Simulation summary

| Compound | Case | Method | Remark | Result |
|---|---|---|---|---|
| Ru(0001) (clean surface) | reaction HfCl4 → HfCl3* + Cl* at a full inhibitor layer of benzenethiol (bound by PhSH → C6H5S* + ½ H2; 1.9 per nm²), less one molecule per cell,, A = 1.57 nm² per cell | optB88-vdW//r2SCAN+rVV10 | not checked against measurements | ETS relative to the separated reactants -2.25 eV; activation barrier relative to the adsorbed state 0.33 eV; transition-state energy difference between the inhibited and uninhibited surfaces (inhibited − uninhibited, each at its best site) -0.01 eV; reaction energy to the adsorbed products, relative to the separated reactants -2.37 eV |
| NH2/NH-terminated amorphous Si3N4 (4.3 NH2/nm², 4.3 NH/nm²) | reaction N-H* + Hf(NMe2)4 → N-Hf(NMe2)3* + HNMe2 (Hf(NMe2)4 = tetrakis(dimethylamido)hafnium) at a full inhibitor layer of (3-aminopropyl)triethoxysilane (bound by APTES → SiC9H22NO3* + H*; 1.7 per nm²), A = 1.16 nm² per cell | r2SCAN+rVV10 | not checked against measurements; an unconfirmed saddle; its edge-sharing tetrahedra may be unusually reactive; one patch of a glass that a learned potential made; the reference layer relaxed to a lower form; the slab has a lower form | ETS relative to the separated reactants -0.05 eV; activation barrier relative to the adsorbed state 0.91 eV; transition-state energy difference between the inhibited and uninhibited surfaces (inhibited − uninhibited, each at its best site) 0.86 eV |
| pristine (100) surface of TiN | reaction Mo(CO)6 → Mo(CO)5* + CO* at a full inhibitor layer of octylphosphonic acid (bound by OctPO3H2 → PC8H18O3* + ½ H2; 5.0 per nm²), A = 1.78 nm² per cell | r2SCAN+rVV10 | not checked against measurements; a surface atom is drawn up, over an unknown barrier; from a constrained structure, not a true saddle | ETS relative to the separated reactants 5.01 eV; activation barrier relative to the adsorbed state 5.56 eV; transition-state energy difference between the inhibited and uninhibited surfaces (inhibited − uninhibited, each at its best site) 6.10 eV |
| rutile SnO2(110) terminated by 4.7 terminal and 4.7 bridging OH groups per nm² | reaction O-H* + HfCl4 → O-HfCl3* + HCl at a full inhibitor layer of (dimethylamino)trimethylsilane (bound by SiMe3(NMe2) + H* → SiC3H9* + C2H7N; 2.3 per nm²), A = 1.29 nm² per cell | optB88-vdW//r2SCAN+rVV10 | not checked against measurements; from a constrained structure, not a true saddle; sensitive to the slab's thickness | ETS relative to the separated reactants 1.49 eV; activation barrier relative to the adsorbed state 1.88 eV; transition-state energy difference between the inhibited and uninhibited surfaces (inhibited − uninhibited, each at its best site) 2.37 eV |
| W(110) (clean surface) | reaction [C2H3O2]* + Hf(MeCp)2Me2 → Me* + [C2H3O2]Hf(MeCp)2Me* (Hf(MeCp)2Me2 = dimethylbis(methylcyclopentadienyl)hafnium) at a full inhibitor layer of acetic acid (bound by AcOH → C2H3O2* + ½ H2; 7.4 per nm²), less one molecule per cell,, A = 1.48 nm² per cell | optB88-vdW//r2SCAN+rVV10 | not checked against measurements; from a constrained structure, not a true saddle | ETS relative to the separated reactants 3.86 eV |
| AlN(0001) (3 NH2 + 1 NH3 on every four surface Al atoms) with the surface product of N-H* + MoOF4 → N-MoOF3* + HF | reaction MoOF3* + H2 → MoHF3(OH)*, A = 1.00 nm² per cell | ωB97M-V//r2SCAN+rVV10 | not checked against measurements; the polar slab has an unscreened field; the precursor's own reaction is doubtful; the reference surface relaxed to a lower form | ETS relative to the separated reactants 1.87 eV; reaction energy to the adsorbed products, relative to the separated reactants 0.61 eV |
| bare cubic TaN(100), distorted | reaction [C4H9O3P]H* + MoCl5 → [C4H9O3P]MoCl4* + HCl at a full inhibitor layer of butylphosphonic acid (bound by BuPO3H2 → PC4H10O3* + ½ H2; 5.2 per nm²), less one molecule per cell,, A = 1.54 nm² per cell | r2SCAN+rVV10 | not checked against measurements; a structure isn't fully relaxed; from a constrained structure, not a true saddle; the ideal slab's distortion is peculiar to this cell; the reference layer relaxed to a lower form; the true top may be higher | ETS relative to the separated reactants -0.09 eV |
| (0001)-oriented hexagonal La2O3 with a hydroxyl-terminated surface carrying 10.0 OH sites per nm² | reaction O-H* + MoF6 → O-MoF5* + HF (with that O pulled off the surface in the product's settled form), A = 1.20 nm² per cell | HSE06-D3(BJ)//r2SCAN+rVV10 | r2SCAN+rVV10 missed its lab check on barriers; a higher saddle may lie on the way; an unconfirmed saddle; the slab has a lower form; the surface has many forms, and lower ones may exist | ETS relative to the separated reactants -1.73 eV |
| Cu(111) (clean surface) | reaction Ru(chd)(CO)3 → Ru(CO)3* + chd* (Ru(chd)(CO)3 = tricarbonyl(1,3-cyclohexadiene)ruthenium) at a full inhibitor layer of 3-hexyne (bound by hexyne → C6H9* + ½ H2; 2.7 per nm²), less one molecule per cell,, A = 1.48 nm² per cell | optB88-vdW//r2SCAN+rVV10 | not checked against measurements; the inhibitors move aside, over an unknown barrier; the top may be a constrained point on the way into the layer | ETS relative to the separated reactants -0.42 eV; transition-state energy difference between the inhibited and uninhibited surfaces (inhibited − uninhibited, each at its best site) 0.20 eV |
| α-cristobalite SiO2(101) with 4.9 Si-H per nm² | reaction Si-H* + RuO4 → Si-(RuO4·H)*, 1.63 nm² cell | optB88-vdW//r2SCAN+rVV10 | r2SCAN+rVV10 missed its lab check on barriers | ETS relative to the separated reactants 0.07 eV |
| hydroxylated m-ZrO2(-111), bridging OH coverage 4.5 nm⁻² | reaction Zr(NMe2)4 → Zr(NMe2)3* + NMe2* (Zr(NMe2)4 = tetrakis(dimethylamido)zirconium) at a full inhibitor layer of butanethiol (bound by BuSH + OH* → C4H9S* + H2O; 3.0 per nm²), less one molecule per cell,, A = 1.33 nm² per cell | rev-vdW-DF2//r2SCAN+rVV10 | not checked against measurements; a lower path may exist; the top may be a constrained point on the way into the layer; the top of the way in, as none of the reaction's own was located | ETS relative to the separated reactants -0.56 eV; transition-state energy difference between the inhibited and uninhibited surfaces (inhibited − uninhibited, each at its best site) 0.49 eV |
| wurtzite CoO(0001) with 5.7 bridging OH per nm² (a model of native cobalt oxide) | reaction MoO2Cl2 → MoO2Cl* + Cl* at a full inhibitor layer of 3-hexyne (bound by hexyne + H* → C6H11*; 2.8 per nm²), A = 1.40 nm² per cell | r2SCAN+rVV10 | not checked against measurements; from a constrained structure, not a true saddle; the top may be a constrained point on the way into the layer | ETS relative to the separated reactants 0.78 eV; transition-state energy difference between the inhibited and uninhibited surfaces (inhibited − uninhibited, each at its best site) 3.26 eV |
| aminated monoclinic HfO2(001) surface with 3.8 NH2 and 3.8 OH groups per nm² (all in bridging sites) | reaction O-H* + Ru(tmm)(CO)3 → O-Ru(CO)3(tmm·H)* (Ru(tmm)(CO)3 = tricarbonyl(trimethylenemethane)ruthenium), A = 1.06 nm² per cell | HSE06-D3(BJ)//r2SCAN+rVV10 | r2SCAN+rVV10 missed its lab check on barriers; a lower path may exist; crowded by its periodic images; the slab has a lower form | ETS relative to the separated reactants 1.87 eV |
| amorphous Ta2O5 with 4.7 OH/nm² | reaction [C4H9S]* + MoCl5 → Cl* + [C4H9S]MoCl4 at a full inhibitor layer of butanethiol (bound by BuSH + OH* → C4H9S* + H2O; 3.1 per nm²), less one molecule per cell,, A = 1.27 nm² per cell | rev-vdW-DF2//r2SCAN+rVV10 | not checked against measurements; one patch of a glass that a learned potential made; the slab has a lower form | ETS relative to the separated reactants -1.26 eV; activation barrier relative to the adsorbed state 0.12 eV; reaction energy to the adsorbed products, relative to the separated reactants -1.32 eV; ΔEr for non-interacting reactants going to non-interacting products -0.61 eV |
| bare C54-TiSi2(001) slab | reaction Ru(acac)3 → C15H20O6Ru* + H* (by C-H scission; Ru(acac)3 = tris(acetylacetonato)ruthenium), A = 1.57 nm² per cell | rev-vdW-DF2//r2SCAN+rVV10 | r2SCAN+rVV10 missed its lab check on barriers; crowded by its periodic images; other bonds change too; the slab has a lower form | ETS relative to the separated reactants -5.37 eV |
| bare NiSi(010) surface, indexed in Pnma with b as the shortest axis | reaction MoO2Cl2 → MoOCl2* + O*, A = 1.13 nm² per cell | rev-vdW-DF2//r2SCAN+rVV10 | r2SCAN+rVV10 missed its lab check on barriers; other bonds change too; the slab has a lower form | ETS relative to the separated reactants -1.64 eV |
| Si0.5Ge0.5(100)-(2×1), with one H on each dimer atom | reaction Ge-H* + MoOCl4 → Ge-MoOCl3* + HCl, 1.22 nm² cell | r2SCAN+rVV10 | this method missed its lab check on barriers; one random arrangement of the alloy | ETS relative to the separated reactants 0.07 eV |
| amorphous Si2N2O with surface coverages of 1.7 nm⁻² for NH2, 3.4 nm⁻² for OH and 3.4 nm⁻² for NH | reaction N-H* + Ru(EtCp)2 → N-Ru(EtCp)* + EtCpH (Ru(EtCp)2 = bis(ethylcyclopentadienyl)ruthenium) at a full inhibitor layer of (dimethylamino)trimethylsilane (bound by SiMe3(NMe2) + H* → SiC3H9* + C2H7N; 2.5 per nm²), less one molecule per cell,, A = 1.18 nm² per cell | r2SCAN+rVV10 | not checked against measurements; its edge-sharing tetrahedra may be unusually reactive; one patch of a glass that a learned potential made; the slab has a lower form | ETS relative to the separated reactants 2.09 eV; activation barrier relative to the adsorbed state 2.86 eV; transition-state energy difference between the inhibited and uninhibited surfaces (inhibited − uninhibited, each at its best site) 0.82 eV; reaction energy to the adsorbed products, relative to the separated reactants 1.66 eV; ΔEr for non-interacting reactants going to non-interacting products 2.51 eV |
| amorphous Al2O3 with 7.2 OH per nm² | reaction [C2H3O2]* + MoO2(acac)2 → acac* + [C2H3O2]MoO2(acac)* (MoO2(acac)2 = bis(acetylacetonato)dioxomolybdenum) at a full inhibitor layer of acetic acid (bound by AcOH + OH* → C2H3O2* + H2O; 5.4 per nm²), 1.11 nm² cell | r2SCAN+rVV10 | not checked against measurements; a higher saddle may lie on the way; from a constrained structure, not a true saddle; one patch of a glass that a learned potential made; the reference layer relaxed to a lower form; the slab has a lower form | ETS relative to the separated reactants 1.75 eV |
| Pt(111) (clean surface) | reaction HfCl4 → HfCl3* + Cl* at a full inhibitor layer of pyridine (bound by pyridine → C5H4N* + ½ H2; 4.2 per nm²), less one molecule per cell,, A = 1.67 nm² per cell | rev-vdW-DF2//r2SCAN+rVV10 | not checked against measurements; the inhibitors move aside, over an unknown barrier; the top may be a constrained point on the way into the layer | ETS relative to the separated reactants -0.29 eV; transition-state energy difference between the inhibited and uninhibited surfaces (inhibited − uninhibited, each at its best site) 0.92 eV |